Simulation summary

## a single Cu adatom on Mo(110) with Ti in a quarter of its top layer
transition-state theory on PBEsol with r²SCAN+rVV10's prefactor results
remark: not checked against measurements; the added element's arrangement is assumed
jump rate per path along the easiest diffusion direction at 25 °C: 110000 s⁻¹
jump rate per path along the easiest diffusion direction at 100 °C: 3.1e+06 s⁻¹
jump rate per path along the easiest diffusion direction at 250 °C: 1.4e+08 s⁻¹
jump rate per path along the easiest diffusion direction at 400 °C: 1.2e+09 s⁻¹

## bare C54-TiSi2(001), surface Ti atom (bonded to 7 Si, and to Ga and C of the adsorbate; level with the adsorbate-free surface's top heavy atom) beside reacted GaMe3 (split into C2H6Ga (on Si and Ti) and CH3 (on Si and Ti)), coverage 0.64 per nm²
r²SCAN+rVV10 results
remark: the thin slab distorts; the surface is metastable, as it has a lower form; other products may be lower
length of the shortest titanium–silicon bond: 2.54 Å
Ti-Si bond length (max): 2.90 Å
surface–adsorbate Ti–Ga bond length: 2.74 Å
surface–adsorbate Ti–C bond length: 2.74 Å

## clean GaN(10-10) surface, reacted HBr (split into Br (on Ga) and H (on N)), at a coverage of 1.01/nm²
r²SCAN on r²SCAN+rVV10 geometries results
remark: other products may be lower
adsorbate-induced vacuum level shift relative to the adsorbate-free surface: 0.45 eV

## W(110) with adsorbed AlCl
detailed balance with unit sticking on optB88-vdW//rev-vdW-DF2 results
remark: the same calculation in rev-vdW-DF2 missed its lab check on binding energies
common logarithm of the desorption rate coefficient k_des in s⁻¹ at 200 °C: -12.9
common logarithm of the desorption rate coefficient k_des in s⁻¹ at 300 °C: -8.0
common logarithm of the desorption rate coefficient k_des in s⁻¹ at 400 °C: -4.5

## isolated slab with 2 metal-atom layers built from bulk ferroelectric Pca21 ZrO₂ in the (111) orientation, polarization along c, 1 F⁻ adsorbed on the positive surface and 1 O replaced by F on the negative surface per 46 Å² cell
r²SCAN+rVV10 results
remark: not checked against measurements
vertical distance from cation layer 1 to cation layer 2, counted from the surface with positive bound charge: 2.961 Å

## Na–Ar pair (neutral atoms, isolated), lowest-energy electronic solution found, classical scattering integral over the repulsive part of the pair potential, energy as E_CM
scalar-relativistic ωB97M-V results
remark: not checked against measurements
σ_m at 100 eV: 2.85 Å²
σ_m at 300 eV: 1.45 Å²
σ_m at 1000 eV: 0.670 Å²
σ_m at 3000 eV: 0.268 Å²

## 4H-SiC, oxygen in an interstitial position (Oᵢ), minimum-energy configuration at every charge state
DD-r²SCAN results
remark: not checked against measurements
trap level E_t − E_v (−2/0): 2.57 eV
shift per unit pressure of the (0/-2) defect level measured from the valence band edge, E_T − E_V: 1 meV/GPa
d(E_C − E_T)/dp, 0/-2 level: 2 meV/GPa

## alpha-quartz SiO2 (space group P3221), Nb on Si's site, charge 0, spin 1/2, about C2 symmetry, nucleus: O with 1 Si at 1.61 Å and 1 Nb at 1.89 Å, 1.89 Å from the atom with the most spin, mean of 2 alike
HSE06 results
oxygen-17 hyperfine interaction tensor eigenvalue closest to zero: 8.42 MHz
oxygen-17 hyperfine interaction tensor eigenvalue with the middle absolute value: 10.2 MHz
principal component of A(¹⁷O) with the largest absolute value: -12.5 MHz
core-polarisation term of the isotropic ¹⁷O HFCC: 4.26 MHz

## amorphous Ta₂O₅ with 4.7 OH per 100 Å² of surface, reaction Hf(OiPr)4 → Hf(OiPr)3* + OiPr* (Hf(OiPr)4 = tetraisopropoxohafnium), 1.27 nm² surface unit cell
r²SCAN+rVV10 results
remark: one patch of a glass that a learned potential made; the slab has a lower form
Hf-O distance of the bond formed in the reaction, in the product geometry: 2.23 Å
O-Ta distance of the bond formed in the reaction, in the product geometry: 1.87 Å

## interstitial Li in amorphous TiO₂, E_F = E_g/2 above the VBM
r²SCAN+rVV10 on r²SCAN geometries results
remark: not checked against measurements; a learned potential made the glass
energetically favored charge state: 1 e

## wurtzite AlN with Zn on 16.7% of the cation sites and Ti on 16.7% of the cation sites, (0001) film at -2% biaxial strain, one quasi-random Al32Zn8Ti8N48 cell
LDA results
remark: not checked against measurements
static dielectric tensor component ε_11 = ε_22 at constant strain (3 ∥ c): 10.12
clamped static relative permittivity along the c axis: 12.04

## amorphous Ga-Zn oxide (Ga:Zn = 1:5), O atom (bonded to 4 Zn at 1.95 to 2.02 Å) (the higher in coupling of 2 such), defect-free, quenched sample 1
r²SCAN with semicore states results
remark: such values missed their lab check; a learned potential made the glass
¹⁷O NMR quadrupolar coupling parameter C_Q: 1.83 MHz

## cubic Cu (space group Fm-3m), interstitial B paired with interstitial H, supercell of 108 sites, d(B–H) = 5.08 Å, no host neighbors in common, CN(B–Cu) = 6, CN(H–Cu) = 6
RPBE on rescaled r²SCAN geometries results
remark: not checked against measurements; the lone B has another site of nearly the same energy
binding energy (positive for attraction): 0.006 eV

## wurtzite AlN alloyed with Ca and Zr at 8.33% and 8.33% of the cation sites, respectively, (0001) film, -3% epitaxial strain, one Al₄₀Ca₄Zr₄N₄₈ SQS supercell
LDA results
remark: not checked against measurements
static dielectric tensor component ε_11 = ε_22 at constant strain (3 ∥ c): 9.20
clamped static relative permittivity along the c axis: 11.06

## thermal ALD of Al3Sc on Al/Sc-terminated Al3Sc(111) from ScCp2Cl, then AlI3, then H2, doses: 10 Pa for 2 s then 100 Pa for 10 s then 100 Pa for 10 s, with 5 s purges
a mean-field microkinetic model on optB88-vdW//rev-vdW-DF2 (worse than guessing on published processes) results
remark: this model missed its lab check; the model has no sink for the precursor's carbon, so any that stays limits growth; no growth of Al3Sc, with solid C favoured; that may be false, as this functional puts deposition too far uphill; not yet steady
net GPC (Al, 200 °C): -0.043 atoms/nm²
net GPC (Sc, 200 °C): -0.014 atoms/nm²

## gas-phase dissociative ionization e⁻ + GeHEt → GeEt + H⁺ + 2 e⁻
B2GP-PLYP-D3(BJ)//ωB97X-D3(BJ) results
remark: not checked against measurements
thermochemical threshold at 0 K: 16.41 eV

## IrIn3 (space group Pnma), r2SCAN structure, axes c < a < b
r²SCAN with spin–orbit coupling results
ρλ along the a axis at constant λ: 25.1 ×10⁻¹⁶ Ω m²
ρ₀λ product along b (constant mean free path approximation): 25.0 ×10⁻¹⁶ Ω m²
resistivity–mean free path product for transport along c, constant-λ approximation: 24.2 ×10⁻¹⁶ Ω m²
resistivity-mean free path product ρλ in the constant-λ approximation (from the orientationally averaged conductivity): 24.7 ×10⁻¹⁶ Ω m²

## wurtzite Al₀.₇₅Sc₀.₂₅N with 16.7% Y on the cation sublattice, (0001) film, biaxial strain ε = +3%, one Al₂₈Sc₁₂Y₈N₄₈ quasirandom cell, no domain walls
r²SCAN+rVV10 results
remark: this method missed its lab check
d33,f (clamped film, out-of-plane): 22.26 pm/V

## gas-phase abstraction Ni(tmeda)Cl2 + H → Ni(tmeda)Cl + HCl, tmeda: tetramethylethylenediamine
ωB97M-V//ωB97X-D3(BJ) results
remark: this method missed its lab check on activation energies
activation enthalpy at 298 K relative to the separated reactants on the doublet surface: -76.6 kJ/mol

## RhSi(011) surface reaction SiIOC(CH₃)(CHC(CH₃)(O)) → SiOC(CH₃)(CHC(CH₃)(O)) + I (all species adsorbed, Si termination, MnP prototype, axes b < a < c)
rev-vdW-DF2 results
breaking Si-I bond distance at the TS: 5.03 Å
magnitude of the imaginary vibrational wavenumber at the saddle point, slab kept rigid: 30 1/cm
net atomic Bader charges summed over the adsorbate in the transition state: -0.93 e
ZPE correction to E_a,fwd: -0.02 eV

## In-substituted 3C-SiC (F-43m) at a doping level of 1.5×10²¹ atoms/cm³ (3.12% of Si lattice positions), non-SOC calculation, ordered array of neutral impurities, host at its undoped r2SCAN lattice constants
LAK on r²SCAN geometries results
remark: not checked against measurements; its carriers are neither clearly free nor bound; the valence band edge is ill-defined
shift due to doping of the lowest-energy minority-spin level arising from the splitting of the valence band maximum (VBM): -0.371 eV
minority-spin spectral weight of the lowest level of the split valence band edge: 37 %
ΔE_VBM (doped − undoped, 2nd-lowest sublevel, minority spin): 0.301 eV
VBM spectral weight in the second lowest of its split levels (minority spin): 60 %

## S solute at the Σ5(210)[001] STGB in fcc Ag, most open Ag substitutional site, solute coverage 1/0.75 nm⁻²
r²SCAN results
remark: this method missed its lab check
segregation energy ΔE_seg from a bulk Ag substitutional site (negative if bound): -0.34 eV

## hydroxylated monoclinic HfO2(-111), with 2.3 terminal OH and 2.3 bridging OH per nm², band of the O-H stretch of OH bonded to Hf (one mode per cell) at the reacting site before the step O-H* + MoO2Cl2 → O-MoO2Cl* + HCl, 1.3 nm² cell
rev-vdW-DF2 results
average interatomic distance in the bonds that stretch: 0.972 Å

## amorphous TiO₂ with 4.1 OH per 100 Å² of surface, reaction O-H* + Ru(tmm)(CO)3 → O-Ru(CO)3(tmm·H)* (Ru(tmm)(CO)3 = tricarbonyl(trimethylenemethane)ruthenium) at a full inhibitor layer of ethanol (bound by EtOH + OH* → C2H5O* + H2O; 4.1 per nm²), less one molecule per cell,, surface cell area 1.46 nm², p = 10 Pa
transition-state theory on rev-vdW-DF2//r²SCAN+rVV10 results
remark: not checked against measurements; one patch of a glass that a learned potential made; the product can fall back, so it assumes a further step that takes 1 s; with estimated vibrations
log10 of the net rate per site in s⁻¹ at 150 °C, ignoring competing reactions: -12.8
log10 of the net rate per site in s⁻¹ at 250 °C, ignoring competing reactions: -13.0
log10 of the net rate per site in s⁻¹ at 350 °C, ignoring competing reactions: -13.2